We ran PBE+D3(BJ) on AlBAs2 in P-6m2 and found that its formation energy is 0.73 eV/atom.

We ran optB88-vdW on BiGaSeTe2 in R3m and found that its formation energy is -0.24 eV/atom.